formula  space group  case  theory  calculated band gap E_g [eV]
Cd2 Hg1 Se3  #44  -  B3PW91  0.94
tetragonal PbTiO3  P4mm  -1% biaxial strain in the (110) plane  GW (G0W0 from PBE)  3.50
Al1 B1 P1 Sb1  #160  -  r²SCAN  0.00
InAlS3  R3c  -  GGA-PBE  1.39